| Crystal | Space group | Case | Functional | Remark | Result |
|---|---|---|---|---|---|
| beta-Si3N4 | - | Rh_i center, total magnetic moment 1 μB for q = 0 and 0 μB for q = -1 | DD-r²SCAN | - | mass-weighted displacement ΔQ between the charge states (0/-1) 4.84 amu^½ Å; largest displacement of an atom between the charge states (0/-1) 0.45 Å |
| monoclinic HfO2 | - | Ru_i center, total magnetic moment 2 μB for q = +2 and 1 μB for q = +1 | DFT (r2SCAN) | the spin is unsure | mass-weighted displacement ΔQ between the charge states (+2/+1) 1.75 amu^½ Å; largest displacement of an atom between the charge states (+2/+1) 0.08 Å |
| monoclinic ZrO2 | P21/c | Os on Zr's site, net spin 1 μB at charge -3 and 0 μB at charge -4, in a metastable form at charge -3 | DD-r²SCAN | one charge is never the lowest (negative U) | mass-weighted displacement ΔQ between the charge states (-3/-4) 2.01 amu^½ Å; largest displacement of an atom between the charge states (-3/-4) 0.14 Å |
| diamond cubic Si | Fd-3m | As on Si's site next to C on Si's site, net spin 1 μB at charge 0 and 0 μB at charge -1 | DD-r²SCAN | the pair isn't bound at some charges | mass-weighted displacement ΔQ between the charge states (0/-1) 1.06 amu^½ Å; largest displacement of an atom between the charge states (0/-1) 0.15 Å |
| 4H-SiC | - | Au_Si center, at the h site of Si, total magnetic moment 3 μ_B for q = 0 and 2 μ_B for q = -1 | DFT (r2SCAN) | - | mass-weighted displacement ΔQ between the charge states (0/-1) 1.00 amu^½ Å; largest displacement of an atom between the charge states (0/-1) 0.06 Å |
| α-GaN | - | Mn_Ga center, total magnetic moment 2 μB for q = +2 and 3 μB for q = +1 | DD-r²SCAN | - | mass-weighted displacement ΔQ between the charge states (+2/+1) 1.35 amu^½ Å; largest displacement of an atom between the charge states (+2/+1) 0.16 Å |
| InGaZnO4 | P2/m | N on O's site next to a vacancy of O, with its cations ordered, on the O site with 2 Ga + 2 Zn neighbours at a mean 1.99 Å and the O site with 2 Ga + 2 Zn neighbours at a mean 2.03 Å, net spin 1 μB at charge 0 and 0 μB at charge -1 | HISS | one charge is never the lowest (negative U) | mass-weighted displacement ΔQ between the charge states (0/-1) 4.62 amu^½ Å; largest displacement of an atom between the charge states (0/-1) 0.35 Å |
| interstitial O near the a-HfO2/a-InGaZnO4 interface | - | 0.5 Å into the amorphous HfO2 from interface 1, bonded to 1 O + 1 Zn at charge +2, bonded to 1 Hf + 1 In + 1 Zn at charge -2 | hybrid DFT (HSE06) | one site in one model; the glass itself may hold the carrier; includes a wider rearrangement of the stack; the defect moves or rebonds away from this site; not converged with the cell's size; its depth differs with its charge; this method missed its lab check; includes rebonding | mass-weighted displacement ΔQ between the charge states (0/-2) 30.6 amu^½ Å |
| quartz (SiO2) | P3221, no. 154 | Te_O center, total magnetic moment 1 μB for q = +1 and 0 μB for q = 0 | HISS | - | mass-weighted displacement ΔQ between the charge states (+1/0) 2.08 amu^½ Å; largest displacement of an atom between the charge states (+1/0) 0.15 Å |
| diamond-cubic Ge | - | V_Ge center, total magnetic moment 1 μB for q = -3 and 0 μB for q = -4 | HISS | - | mass-weighted displacement ΔQ between the charge states (-3/-4) 2.56 amu^½ Å; largest displacement of an atom between the charge states (-3/-4) 0.12 Å |
| β-Ga2O3 | C2/m, no. 12 | C_i center, total spin moment of 1 μB in the +1 charge state and 0 μB in the 0 charge state, with a metastable structure in the +1 charge state | HISS | one charge is never the lowest (negative U) | mass-weighted displacement ΔQ between the charge states (+1/0) 2.42 amu^½ Å; largest displacement of an atom between the charge states (+1/0) 0.19 Å |
| an O vacancy near the interface of Al2O3 on Si(001) | - | 3.8 Å into the amorphous Al2O3 from interface 2, the lower (001) face of Si against Al2O3, at a site bonded to 3 Al | hybrid DFT (HSE06) | one site in one model; includes a wider rearrangement of the stack; not converged with the cell's size; an unsure charge correction; a lower structure may be missing; this method missed its lab check; includes rebonding | mass-weighted displacement ΔQ between the charge states (+2/0) 13.2 amu^½ Å |
| interstitial H near the interface of SiO2 on Si0.75Ge0.25(110) strained to Si | - | 0.1 Å into the Si0.75Ge0.25 from interface 2, bonded to 1 O at charge +1, bonded to 1 Si at charge -1 | hybrid DFT (HSE06) | one site in one model; a metastable level; this method missed its lab check; includes rebonding | mass-weighted displacement ΔQ between the charge states (0/-1) 10.2 amu^½ Å |
| cubic diamond (C) | - | Mo_C center, total magnetic moment 1 μB for q = +1 and 2 μB for q = 0 | DFT (r2SCAN) | - | mass-weighted displacement ΔQ between the charge states (+1/0) 0.44 amu^½ Å; largest displacement of an atom between the charge states (+1/0) 0.04 Å |
| HfZrO4 | Pc | Mg on Hf's site, net spin 1 μB at charge +1 and 0 μB at charge 0, in a metastable form at charge 0 | DD-r²SCAN | the same atoms are lower as another defect | mass-weighted displacement ΔQ between the charge states (+1/0) 2.85 amu^½ Å; largest displacement of an atom between the charge states (+1/0) 0.19 Å |
| HfSiO4 | I41/amd | interstitial H, net spin 1 μB at charge 0 and 0 μB at charge -1 | DFT (r2SCAN) | one charge is never the lowest (negative U) | mass-weighted displacement ΔQ between the charge states (0/-1) 2.90 amu^½ Å; largest displacement of an atom between the charge states (0/-1) 0.66 Å |
| O vacancy near the interface of HfO2/SiO2 on the Si(001) substrate | - | in the a-HfO2 film, 4.5 Å past its first interface with SiO2 (interface 2 of the stack), site's bonded neighbours: 3 Hf | hybrid DFT (HSE06) | one site in one model; one charge is only metastable; the glass itself may hold the carrier; a nearby site is lower; a lower state of another sort isn't counted; not converged with the cell's size; a lower structure may be missing; this method missed its lab check; includes rebonding | mass-weighted displacement ΔQ between the charge states (+2/+1) 8.5 amu^½ Å |
| alpha-Al2O3 | - | P_O center, total magnetic moment 0 μB for q = +1 and 1 μB for q = 0 | DD-r²SCAN | - | mass-weighted displacement ΔQ between the charge states (+1/0) 3.86 amu^½ Å; largest displacement of an atom between the charge states (+1/0) 0.61 Å |
| zinc-blende SiGe | F-43m, no. 216 | V_Si-B_Ge pair, ordered compound, not a random alloy, M_tot(q = +1) = 0 μB, M_tot(q = 0) = 1 μB | DFT (r2SCAN) | one charge would lose its carrier to a band | mass-weighted displacement ΔQ between the charge states (+1/0) 2.58 amu^½ Å; largest displacement of an atom between the charge states (+1/0) 0.17 Å |